Simulation summary

m-HfO2, Ta interstitial (Ta_i), most favourable atomic arrangement for each defect charge | DD-r²SCAN (remark: the supercell may bias an open shell's anisotropy; not checked against measurements) | strain derivative of the formation energy in charge state 0 under tensile biaxial strain in the (001) plane: -255 meV/% | strain coefficient of the formation energy for uniaxial stress along [100], tension positive, charge state q = 0: -119 meV/%
alpha-quartz SiO2 (P3_221), F-Sn pair (F_O–Sn_Si), most favourable atomic arrangement for each defect charge | DD-r²SCAN (remark: the supercell may bias an open shell's anisotropy; not checked against measurements) | strain derivative of the formation energy in charge state 0 under tensile biaxial strain in the (001) plane: -130 meV/% | strain derivative of the defect formation energy for uniaxial stress along [100] (tensile strain positive), charge state 0, minimum over defect orientations: -90 meV/% | strain derivative of the defect formation energy for uniaxial stress along [100] (tensile strain positive), charge state 0, maximum over defect orientations: -29 meV/%
bixbyite In2O3, F-Zn pair (F_O–Zn_In), most favourable atomic arrangement for each defect charge | DFT (r2SCAN) (remark: the supercell may bias an open shell's anisotropy; not checked against measurements) | minimum dE_f/dε over defect orientations for biaxial tensile strain in the (001) plane, q = +1, E_F at the VBM: 21 meV/% | (dE_f/dε_∥)_max over orientations, (001) biaxial strain, tension positive, q = +1, E_F = E_VBM: 46 meV/% | strain derivative of the defect formation energy for uniaxial stress along [110] (tensile strain positive), charge state +1, E_F at the VBM, minimum over defect orientations: -23 meV/% | formation energy change per unit tensile strain under [110] uniaxial stress, highest value over orientations, q = +1, E_F at the valence band maximum: 51 meV/%
ordered Hf0.5Zr0.5O2 (Pc), Ga-N pair (Ga_Hf–N_O), ordered alloy, lowest-energy configuration for each charge state | hybrid DFT (HSE06) (remark: the supercell may bias an open shell's anisotropy; not checked against measurements) | sensitivity of the defect formation energy to biaxial tensile strain in the (001) plane, charge state +1, electron chemical potential at the VBM: -38 meV/% | strain coefficient of the formation energy for uniaxial stress along [100], tension positive, charge state q = +1, E_F = VBM: -10 meV/%
α-quartz GeO2, N-Y pair (N_O–Y_Ge), most favourable atomic arrangement for each defect charge | hybrid DFT (HSE06) (remark: the pair may not be bound; not checked against measurements) | sensitivity of the defect formation energy to biaxial tensile strain in the (001) plane, charge state -2, electron chemical potential at the VBM: -5 meV/% | strain derivative of the defect formation energy for uniaxial stress along [100] (tensile strain positive), charge state -2, E_F at the VBM, minimum over defect orientations: -23 meV/% | formation energy change per unit tensile strain under [100] uniaxial stress, highest value over orientations, q = -2, E_F at the valence band maximum: 38 meV/%
cubic Y2O3 (Ia-3), Si-Zr pair (Si_Y–Zr_Y), most favourable atomic arrangement for each defect charge | DD-r²SCAN (remark: the supercell may bias an open shell's anisotropy; not checked against measurements) | minimum dE_f/dε over defect orientations for biaxial tensile strain in the (001) plane, q = -1, E_F at the VBM: -70 meV/% | (dE_f/dε_∥)_max over orientations, (001) biaxial strain, tension positive, q = -1, E_F = E_VBM: 90 meV/% | strain derivative of the defect formation energy for uniaxial stress along [110] (tensile strain positive), charge state -1, E_F at the VBM, minimum over defect orientations: -45 meV/% | formation energy change per unit tensile strain under [110] uniaxial stress, highest value over orientations, q = -1, E_F at the valence band maximum: 104 meV/%
alpha-Al2O3 (R-3c), C-vacancy pair (C_Al–V_Al), most favourable atomic arrangement for each defect charge | HSEsol (remark: the supercell may bias an open shell's anisotropy; not checked against measurements) | sensitivity of the defect formation energy to biaxial tensile strain in the (001) plane, charge state -1, electron chemical potential at the VBM: -43 meV/% | strain derivative of the defect formation energy for uniaxial stress along [100] (tensile strain positive), charge state -1, E_F at the VBM, minimum over defect orientations: -41 meV/% | formation energy change per unit tensile strain under [100] uniaxial stress, highest value over orientations, q = -1, E_F at the valence band maximum: 16 meV/%
beta-Si3N4 (P63/m), B on Si's site next to Ge on Si's site, in its lowest form at each charge | hybrid DFT (HSE06) (remark: the supercell may bias an open shell's anisotropy; not checked against measurements) | strain derivative of the formation energy in charge state 0 under tensile biaxial strain in the (001) plane: 10 meV/% | strain derivative of the defect formation energy for uniaxial stress along [100] (tensile strain positive), charge state 0, minimum over defect orientations: -9 meV/% | strain derivative of the defect formation energy for uniaxial stress along [100] (tensile strain positive), charge state 0, maximum over defect orientations: 14 meV/%
beta-Ga2O3 (C2/m), Li on Ga's site next to Sn on Ga's site, in its lowest form at each charge | HSEsol (remark: the supercell may bias an open shell's anisotropy; not checked against measurements) | strain derivative of the formation energy in charge state 0 under tensile biaxial strain in the (001) plane: -127 meV/% | strain coefficient of the formation energy for uniaxial stress along [100], tension positive, charge state q = 0: -34 meV/%
monoclinic ZrO2, Cl-Sc pair (Cl_O–Sc_Zr), most favourable atomic arrangement for each defect charge | DD-r²SCAN (remark: the supercell may bias an open shell's anisotropy; unreliable, as a carrier is only weakly bound; not checked against measurements) | sensitivity of the defect formation energy to biaxial tensile strain in the (001) plane, charge state -1, electron chemical potential at the VBM: -223 meV/% | strain coefficient of the formation energy for uniaxial stress along [100], tension positive, charge state q = -1, E_F = VBM: -67 meV/%
MgO (Fm-3m), Re replacing Mg (Re_Mg), most favourable atomic arrangement for each defect charge | DFT (r2SCAN) (remark: the supercell may bias an open shell's anisotropy; not checked against measurements) | lower bound over defect orientations of the formation energy change per unit tensile biaxial strain in the (001) plane, defect charge 0: -63 meV/% | max. slope of formation energy vs. (001) biaxial tensile strain across orientational variants of the defect, charge 0: -30 meV/% | strain derivative of the defect formation energy for uniaxial stress along [110] (tensile strain positive), charge state 0, minimum over defect orientations: -30 meV/% | strain derivative of the defect formation energy for uniaxial stress along [110] (tensile strain positive), charge state 0, maximum over defect orientations: -14 meV/%
rutile SnO2, Fe replacing Sn (Fe_Sn), most favourable atomic arrangement for each defect charge | hybrid DFT (HSE06) (remark: the supercell may bias an open shell's anisotropy; not checked against measurements) | strain derivative of the formation energy in charge state 0 under tensile biaxial strain in the (001) plane: 4 meV/% | strain coefficient of the formation energy for uniaxial stress along [100], tension positive, charge state q = 0: 1 meV/%
cuprite Cu2O, Na-H pair (Na_Cu–H_i), most favourable atomic arrangement for each defect charge | DD-r²SCAN (remark: the supercell may bias an open shell's anisotropy; not checked against measurements) | lower bound over defect orientations of the formation energy change per unit tensile biaxial strain in the (001) plane, defect charge 0: -33 meV/% | max. slope of formation energy vs. (001) biaxial tensile strain across orientational variants of the defect, charge 0: 11 meV/% | strain derivative of the defect formation energy for uniaxial stress along [110] (tensile strain positive), charge state 0, minimum over defect orientations: -18 meV/% | strain derivative of the defect formation energy for uniaxial stress along [110] (tensile strain positive), charge state 0, maximum over defect orientations: 17 meV/%